Calculated properties

compound  space group  case  functional  remark  result
zinc-blende GaN  F-43m  +0.75% biaxial strain in the (001) plane  PBE+D3(BJ)  doubtful: it includes the strain energy of another functional's geometry  total energy per atom referenced to zero strain 2.590 meV/atom
PdCoMn2  P4/mmm  -  revPBE  -  density of states within about 0.2 eV of the Fermi energy 0.464 states/eV per atom; average band velocity magnitude at EF 3.728 10⁵ m/s; spin polarization near EF 55.17 %; maximum local spin moment 3.515 μB
IrTi3Si4  Pm  -  LAK  doubtful: it includes the strain energy of another functional's geometry  formation enthalpy -0.59 eV per atom
VSnS4  -  isolated sheet  DFT (PBE)  -  net magnetic moment μ 0.12 Bohr magnetons per atom